HSE06 on r²SCAN+rVV10 geometries gives a bilayer of GaSe-type GaInS2 (S-Ga-In-S from the bottom) on SnSe2 in AbC BccB stacking (sites lettered from the bottom, anions in capitals, strained to a common lattice) (remark: not checked against measurements) a calculated E_g of 1.4 eV.

HSE06 on r²SCAN+rVV10 geometries predicts that cubic zinc-blende GaN with 8.33% of the cations substituted by Be and 8.33% by Ge (stress-free, one quasi-random Ga40Be4Ge4N48 cell) (remark: this method missed its lab check) has a calculated E_g (counting any defect levels) of 3.1 eV.

HSE06 on r²SCAN+rVV10 geometries predicts that a bilayer of WSiGeN4 (N-Ge-N-W-N-Si-N from the bottom) on WSiGeN4 (N-Si-N-W-N-Ge-N from the bottom) in AbBcBbA CbBaBbC stacking (sites lettered from the bottom, anions in capitals) (remark: not checked against measurements) has a calculated E_g of 2.1 eV.

HSE06 on r²SCAN+rVV10 geometries predicts that wurtzite CaO with 2 Be on Ca sites in a 16-formula-unit supercell (one quasi-random cell, stress-free, space group P-1) (remark: not checked against measurements; the wurtzite cell's phonons weren't tested) has a calculated E_g of 4.7 eV.